harmonic transition-state theory on rev-vdW-DF2 run on reaction Ru(cymene)(chd)* → Ru(cyclo[C(CH(CH2)(CH3))CHCHC(CH3)CHCH])(chd)* + H* on Ru(10-15) precovered with 0.6 cymene per nm², 1.69 nm² cell, chd: 1,3-cyclohexadiene, cymene: p-cymene (remark: this method missed its lab check on clean surfaces' barriers; an adsorbate's ring lies on the surface, and has nearly left its metal; it may split as it lands; the search may have missed a lower arrangement of the layer; may be too fast, as any rise to the separated fragments isn't counted) finished: log10 of the forward rate constant in s⁻¹ (200 °C) = 7.1, log10 of the forward rate constant in s⁻¹ (300 °C) = 8.1, log10 of the forward rate constant in s⁻¹ (400 °C) = 8.8
harmonic transition-state theory on r2SCAN+rVV10//rev-vdW-DF2 run on removal of O from RhO(chd)* to leave Rh(chd)* on Rh(211), with O adsorbed on the surface, chd: 1,3-cyclohexadiene (remark: the same calculation in rev-vdW-DF2 missed its lab check on barriers; an adsorbate's ring lies on the surface, and has nearly left its metal; the slab's lower magnetic state isn't used) finished: log10 of the forward rate constant in s⁻¹ (200 °C) = 11.5, log10 of the forward rate constant in s⁻¹ (300 °C) = 11.7, log10 of the forward rate constant in s⁻¹ (400 °C) = 11.9